Calculated properties

According to PBE0, Mg on Hf's site in HfO2 (Pca21) (remark: the host may rearrange around Mg_Hf(+1); the host may rearrange around Mg_Hf(0)) has a transition level ε(+/0) measured from the VBM of 1.15 eV.
According to r2SCAN+U+rVV10, Mn2Cl3F (C2/m) has a net magnetic moment μ of 0.00 Bohr magnetons per atom.
According to r²SCAN, the LaZn₂AlGe(001) surface (P4/nmm, No. 129) (half a plane of La termination above Zn) has an electron work function of 2.54 eV.
In experiments on CaF2 (Fm-3m), the ionisation energy is 11.96 eV (printed as work function, counted from valence band top). At the HSE level, the cotunnite-type calcium fluoride(011) surface (F termination above F and Ca, from the bulk band edges) shows an IP of 9.82 eV.
According to r²SCAN, the SmTiO₃Cl(001) surface (C2/m, No. 12) (Cl termination above Sm, from the bulk band edges) (remark: 4f levels left out) has an IP of 7.63 eV.
According to r²SCAN, the LaMg₂Al₉(101̄1) surface (R3̄m, No. 166) (half a plane of La termination above Al) has a direction-averaged surface stress (tensile positive) of 0.8 N/m.
According to HSE, indium monotelluride (R3̄m, No. 166) has a theoretical bandgap in the monolayer limit of 2.23 eV.
According to DD-RSH-CAM, a F_Te center in NiAs-type magnesium telluride has a transition level ε(+/0) measured from the VBM of 1.66 eV and a transition level ε(+/0) measured down from the CBM of 0.01 eV.
According to r²SCAN, the Pd₅SnAs(001) surface (P4/mmm, No. 123) (half a plane of As termination above 2 Pd) has a surface formation energy of 1.15 J/m².
According to r2SCAN with HSE06 band edges, a Hᵢ center in La₂MoO₆ (I4₁/acd, No. 142) (at the allowed chemical potentials that minimize its formation energy) has a formation energy in the +1 charge state with the Fermi level at the valence band maximum of -1.50 eV, a formation energy in the 0 charge state with the Fermi level at the valence band maximum of 1.49 eV and a formation energy in the -1 charge state with the Fermi level at the valence band maximum of 5.20 eV.
According to r²SCAN, the Ca₂Pd₂Al(001) surface (C2/c, No. 15) (half a plane of Al termination above Ca) has a displacement of surface aluminum atoms away from the middle of the slab of -0.22 Å.
According to HSE, a Vac_Zn center in CdZnSe₂ (I4̄2d, No. 122) (remark: further charges may be stable) has a transition level ε(2+/0) measured from the VBM of 0.38 eV, a transition level ε(2+/0) measured down from the CBM of 1.52 eV, a transition level ε(0/-) measured from the VBM of 0.72 eV, a transition level ε(0/-) measured down from the CBM of 1.18 eV, a transition level ε(-/2-) measured from the VBM of 0.74 eV and a transition level ε(-/2-) measured down from the CBM of 1.16 eV.
According to r2SCAN with HSE06 band edges, O vacancy in NaTa3O8 (Ibam) (site 16k at 0.19 0.36 0.3) (remark: further charges may be stable) has an unpaired electron number in the q = +2 state of 0.00 and an unpaired electron number in the q = +1 state of 1.
According to r2SCAN+rVV10, HgAlCl₄ (P1̄, No. 2) has a theoretical Eg^dir of 3.24 eV and a theoretical band gap in the presence of spin-orbit coupling of 3.13 eV.
According to r2SCAN with HSE06 band edges, a Zr_Zn center in Bi₂ZnZrO₆ (R3, No. 146) (remark: further charges may be stable) has an emission FWHM at 300 K for hole capture in charge state 0 of 0.51 eV.
At the r2SCAN+rVV10 with HSE06 band edges level, a N_O center in palladium selenite (P2₁/m, No. 11) (2e site (0.29, 0.25, 0.94), in equilibrium with the decomposition products of the host) shows a formation energy in the +1 charge state with the Fermi level at the valence band maximum of 2.58 eV, a formation energy in the 0 charge state with the Fermi level at the valence band maximum of 2.87 eV and a formation energy in the -1 charge state with the Fermi level at the valence band maximum of 4.34 eV.